Computed values

O_i at the SiO₂/GaN interface for both polarities of GaN, 3.0 Å into the GaN from interface 1, the Ga face, (0001), of GaN against SiO2, bonded to 4 Ga at charge +2, bonded to 3 Ga + 1 N at charge 0, Fermi level at the VBM of GaN, against O2 molecules by HISS (remark: one site in one model; not checked against measurements) => ΔEf, charge state 0 1.33 eV
the aqueous cleavage of the Nb-N bond of NbO(OH)2-NHNbO(OH)2 (a cluster model of the oxidised surface of a nitride of Nb) by H2O2 (keeping its O-O bond), 3 further explicit waters, etchant at 1 mol/L, a path on which the metal first binds the new group by ωB97M-V/SMD//B3LYP-D4 (remark: this method missed its lab check; in ωB97M-V/SMD it lies below a neighboring minimum, so is no barrier from that side; includes the metal's uptake of water; the metal may hold too few waters; forms with a further bridge, which can be much lower, were left out) => relative Gibbs energy of TS1 (Nb-O formation, 25 °C, separated reactants taken as zero) -66.6 kJ mol⁻¹
Al₂La [No. 227], randomly distributed La vacancies, 5.9 defects per 100 lattice sites, i.e. 18% of the La sublattice by r²SCAN on PBEsol geometries => approximate La share of the projected DOS at the Fermi level 69 %, approximate Al share of the projected DOS at the Fermi level 31 %
interstitial W in amorphous HfAl₂O₅, q = +4, EF = Eg/2 above the VBM, average of the lowest-energy sites of all cells by HSE06 on r²SCAN geometries (remark: not checked against measurements; a learned potential made the glass) => solution energy relative to a free W atom -5.99 eV